Q: What does r2SCAN meta-GGA give for Sr2MgH4F2 (space group C2/m)?
A: The magnetic moment per atom is 0.00 μB/atom.

Q: What does HSE06 hybrid DFT give for CaSnSe2 (space group R-3m)?
A: The magnetic moment per atom is 0.00 μB/atom.